amorphous InZnO_x (In/Zn = 1/5), O atom (bonded to 4 Zn; 3.46 Å from the defect) at interstitial H (charge -1; as a hydroxyl; nearest metals Zn at 2.5 Å, Zn at 2.5 Å, Zn at 2.6 Å, Zn at 2.7 Å and In at 2.9 Å) by LAK on r2SCAN geometries (remark: such values missed their lab check; a learned potential made the glass; it may ionize in a larger cell; metals trap two of the electrons, and in HSE06 such forms are almost never as stable as charge +1; includes a lasting rearrangement of the glass) -> C_Q(¹⁷O) -0.72 MHz